Mo deposition on an Mo(110) substrate by thermal ALD with sequential exposures to MoF$_{5}$ and then CH$_{3}$CH(CH$_{3}$)OH, doses: 10 Pa for 2 s then 100 Pa for 10 s, with 5 s purges by a mean-field microkinetic model on r²SCAN+rVV10//rev-vdW-DF2 (worse than guessing on published processes) (remark: this model missed its lab check; unlimited, CVD-like growth from an endless supply of gas; the outcome rests on a by-product's vapour pressure, which is very unsure) => net Mo gain per ALD cycle at a substrate temperature of 200 °C 0.71 atoms/nm²